wurtzite AlN, vacancy-assisted diffusion of substitutional Si on Al sites, path: the lowest for long-range travel within one plane, charge -2 by PBEsol (remark: a rival form or path lies close; not checked against measurements) -> migration volume ΔVm = ∂Em/∂P -4.5 Å³, biaxial strain sensitivity of the activation energy for migration, (001) plane, tension positive 100 meV/%, lower limit over orientations of the slope of hopping barrier versus tensile strain, uniaxial loading along [100] -12 meV/%, highest change in migration barrier per unit tensile strain over all orientations, uniaxial stress along [100] 130 meV/%
an isolated pair of neutral Na and As atoms, lowest electronic state found, classical scattering by the repulsive part of the potential, by centre-of-mass energy by scalar-relativistic PBE0 (remark: not checked against measurements) -> momentum-transfer cross section at 100 eV 2.91 Å², momentum-transfer cross section at 300 eV 1.72 Å², momentum-transfer cross section at 1000 eV 0.837 Å², momentum-transfer cross section at 3000 eV 0.380 Å²
free-standing (100) slab of monoclinic (P21/c) HfO2 with 6 cation layers, with 1 × (O replaced by 2 F) on each face per 27 Å² cell by one-shot HSE06 on r2SCAN+rVV10 orbitals and geometries (remark: this method missed its lab check; the k-mesh can miss a band edge) -> ionisation energy from the bulk band edge (mean of both faces) 9.84 eV
dissociation of gaseous Fe(CO)(NO) into Fe(NO) and CO by CCSD(T)//ωB97X-D3(BJ) (remark: not checked against measurements; some of this molecule's thresholds have a large triples correction; a ground state's spin is unsure) -> bond strength (BDE, 0 K) 1.55 eV
dissociation step *Ru(C2H5)(CO)2 → *Ru(CO)2 + *C2H5 on the (0001) facet of Ru by rev-vdW-DF2 (remark: this method puts whole depositions too far uphill) -> reaction energy at infinite separation of the adsorbed species -0.02 eV
gas-phase dissociative electron attachment e⁻ + Al(acac) → Al + acac⁻, acac: acetylacetonato by PBE0-D3(BJ)//ωB97X-D3(BJ) (remark: not checked against measurements) -> thermochemical threshold at 0 K 2.36 eV
CH2NHCHC adsorbed on Ni(111) by rev-vdW-DF2 -> shortest C–Ni bond length between adsorbate and surface 1.84 Å, d(C–C) in the adsorbate 1.40 Å, longest C-H bond length in the adsorbate 1.10 Å, longest C-N bond length in the adsorbate 1.43 Å, internal N-H bond length of the adsorbate 1.02 Å
cubic Nb2F5 in Im-3m, #229 by rev-vdW-DF2 (remark: not checked against measurements; has imaginary modes; open d shells are described poorly without a U) -> Gibbs free energy of formation at 200 °C from solid Nb and F2 gas at 1 bar (harmonic approximation) -2.537 eV atom⁻¹, Gibbs free energy of formation at 300 °C from solid Nb and F2 gas at 1 bar (harmonic approximation) -2.477 eV atom⁻¹, Gibbs free energy of formation at 400 °C from solid Nb and F2 gas at 1 bar (harmonic approximation) -2.417 eV atom⁻¹
[SnF(H2O)3]⁺(aq) + F⁻(aq) ⇌ [SnF2(H2O)](aq) + 2 H2O by ωB97M-V/SMD//B3LYP-D4 with no outer waters (remark: this method missed its lab check; the method's mean absolute error on like measurements is 8.1 log units) -> log10 of the association constant at 25 °C 19.6, standard Gibbs free energy change for the reaction at 25 °C -112.1 kJ mol⁻¹
monoclinic Zr7As4 in C2/m, #12, r2SCAN structure, axes b < c < a by LAK + Boltzmann transport with a constant relaxation time (remark: the same calculation in r2SCAN missed its lab check on Hall coefficients for a constant mean free path; a component's sign depends on the scattering that is assumed; so anisotropic that a polycrystal's value can lie far from the mean) -> direction-averaged ordinary low-field Hall coefficient RH at 295 K (negative for electrons) 5.36 ×10⁻¹⁰ m³/C
the gas-phase reaction Al(dmap)3 + H2O → Al(OH)(dmap)2 + Hdmap, dmap: 1-dimethylamino-2-propoxo by ωB97M-V//PBE0-D3(BJ) (remark: not checked against measurements) -> heat of reaction at 298 K (ΔH, negative if exothermic) -1.3 kJ mol⁻¹, free energy change ΔG for the reaction at 298 K, 1 bar -17 kJ mol⁻¹, free energy change ΔG for the reaction at 500 K, 1 bar -29 kJ mol⁻¹, free energy change ΔG for the reaction at 700 K, 1 bar -42 kJ mol⁻¹
monoclinic HfZrO4 in Pc, #7, Hf-site Ga, net spin 0 μB at charge -1 and 1 μB at charge -2 by HISS (remark: one charge is never the lowest (negative U); from an extrapolated curve; such values missed their lab check) -> ΔE_rel at q = -2, initial geometry q = -1 1.36 eV, electron–phonon coupling strength (Huang–Rhys factor) in charge state -2, from the geometry of charge state -1 40
tetragonal (P42/nmc) HfO2 with Mg on 9.38% of the cation sites and compensating vacancies on 4.69% of the O sites, stress-free, one quasi-random Hf29Mg3O61 cell by r2SCAN+rVV10 (remark: not checked against measurements; the tetragonal cell is distorted, and is tetragonal only on average; nearer to cubic than to tetragonal) -> shortest axis of the pseudocubic unit cell 5.064 Å, median of the three pseudocubic lattice parameters 5.069 Å, longest cell edge in the pseudocubic setting 5.084 Å
rutile MgF2 in P4_2/mnm, #136, Mg-site Ga by r2SCAN with HSE06 band edges (remark: the host's gap may be too narrow; this method missed its lab check) -> (+1/-1) CTL above the VBM 6.99 eV, (+1/-1) CTL below the CBM 2.48 eV
isolated system of one neutral barium atom and one neutral platinum atom, lowest electronic state found, head-on collision, by centre-of-mass energy by scalar-relativistic PBE0 (remark: not checked against measurements; lacks spin-orbit coupling, which matters here) -> apsis of the collision at 1 eV 1.872 Å, apsis of the collision at 3 eV 1.816 Å, apsis of the collision at 10 eV 1.685 Å, apsis of the collision at 30 eV 1.503 Å, apsis of the collision at 100 eV 1.258 Å
NiZnSb in F-43m by RPBE (remark: not checked against measurements) -> electron-phonon coupling constant λ 0.353, transport e-ph coupling strength λtr 0.350, ω_log 12.9 meV